{"compound": "MgV2O2F6", "space_group": "C2", "method": "r2SCAN meta-GGA", "unit-cell edge length a [Å]": 13.35, "unit-cell edge length b [Å]": 4.587, "unit-cell edge length c [Å]": 4.721}
{"compound": "Y3Pd2Ga3Ge", "space_group": "P-62m", "method": "DFT (PBEsol)", "remark": "without LO-TO splitting", "highest Γ-point phonon frequency [cm-1]": 197}
{"compound": "Cd5ZnS5Se", "space_group": "Cm", "method": "r2SCAN+D4", "calculated widest band gap in the vicinity of the Fermi level [eV]": 1.565, "calculated gap between the highest occupied and lowest unoccupied levels [eV]": 1.565}
{"compound": "(110)-oriented Sr3BeN2O surface", "space_group": "P4/mmm", "system": "d_slab = 5.3 Å", "method": "r2SCAN meta-GGA", "surface energy [J/m^2]": 0.59}
{"compound": "WRh2Cu", "space_group": "I4/mmm", "method": "DFT (PBEsol)", "mean atomic volume [A^3/atom]": 13.5}
{"compound": "Mg3Rh2Cu", "space_group": "P4/mmm", "system": "(101) surface, 11.9 Å film", "method": "DFT (PBEsol)", "surface energy [J/m^2]": 1.76}
{"compound": "SnAs", "space_group": "R3m", "method": "rMS-RPBEl", "remark": "doubtful: it includes the strain energy of another functional's geometry", "formation energy per atom [eV/atom]": -0.03}
{"compound": "Ta8V8Fe5Co3", "space_group": "P422", "method": "DFT-LDA", "DOS near E_F (about ±0.4 eV) [states/eV per atom]": 1.246}
{"compound": "(001)-oriented Au3Sn2Ge2 surface", "space_group": "C2/m", "system": "d_slab = 6.2 Å", "method": "PET-OMat-S (machine-learned potential)", "surface energy [J/m^2]": 0.48}
{"compound": "(101)-oriented Ta4Mn surface", "space_group": "I4/m", "system": "d_slab = 8.6 Å", "method": "r2SCAN meta-GGA", "surface energy [J/m^2]": 3.16}
{"compound": "MgScCu2", "space_group": "P6_3/mmc", "method": "DFT (PBEsol)", "lowest optical phonon frequency at Γ (imaginary shown as negative) [cm-1]": 99.09}
{"compound": "Pd2CuSn", "space_group": "P4/mmm", "method": "r2SCAN+rVV10", "DOS near E_F (about ±0.4 eV) [states/eV per atom]": 0.388}
{"compound": "Au13Ag3", "space_group": "Amm2", "system": "Li on the Ag site (Li_{Ag}) (next to 2 Ag and 10 Au), 1 out of 6", "method": "r2SCAN+SOC", "remark": "doubtful", "DOS near E_F (about ±0.4 eV) [states/eV per atom]": 0.269}
{"compound": "Pd7SnP2Te2", "space_group": "I4/mmm", "system": "Sb on the Te site (Sb_{Te}), 1 out of 4", "method": "MACE-MPA-0 (machine-learned potential)", "substitution energy [eV]": 0.12}
{"compound": "pyrite-type PbO2", "system": "Pt on the Pb site (Pt_{Pb}), 1 out of 8", "method": "HSE06 hybrid DFT", "calculated gap between the highest occupied and lowest unoccupied levels [eV]": 0.090}
{"compound": "(110)-oriented Ti2V2GaS8 surface", "space_group": "Imm2", "system": "d_slab = 4.8 Å", "method": "r2SCAN meta-GGA", "largest local spin magnetic moment μ_spin [Bohr magnetons]": 1.913}
{"compound": "Zr4GaC2P", "space_group": "P-6m2", "system": "Zn on the Ga site (Zn_{Ga}), 1 out of 4", "method": "r2SCAN meta-GGA", "substitution energy [eV]": 1.02}
{"compound": "Ta2NbWC4", "space_group": "P4mm", "method": "HSE06 hybrid DFT", "calculated bandgap [eV]": 0.00}
{"compound": "ScGaN2", "space_group": "C2/m", "system": "neutral Ga vacancy, 32-atom cell", "method": "HSE06 hybrid DFT", "calculated widest band gap in the vicinity of the Fermi level [eV]": 2.460, "calculated gap between the highest occupied and lowest unoccupied levels [eV]": 0.000}
{"compound": "Sc4S", "space_group": "R-3m", "system": "N substituting for S, 1 in 7", "method": "DFT-LDA", "DOS near E_F (about ±0.4 eV) [states/eV per atom]": 1.390}
{"compound": "tetragonal BaTiO3", "system": "neutral O vacancy (V_{O}) (next to 2 Ti), simulation box of 30 atoms", "method": "DFT (PBEsol)", "remark": "doubtful: the moment doesn't fit the electron count, so bands are partly filled on this k-mesh", "cell spin magnetic moment [Bohr magnetons]": 1.04, "largest local spin magnetic moment μ_spin [Bohr magnetons]": 0.177}
{"compound": "1T-TiSe2", "system": "Hf on the Ti site (Hf_{Ti}), doped with 25% hafnium", "method": "r2SCAN+D3(BJ)", "DOS near E_F (about ±0.4 eV) [states/eV per atom]": 0.242}
{"compound": "Y3Ag3Al8", "space_group": "C2/m", "system": "Si substituting for Al (5-fold site), 1 in 16", "method": "optB88-vdW", "DOS near E_F (about ±0.4 eV) [states/eV per atom]": 0.381}
{"compound": "ordered MgS0.5Te0.5", "space_group": "I-42d", "method": "PET-OMAD-S (machine-learned potential)", "formation energy per atom [eV/atom]": -1.10}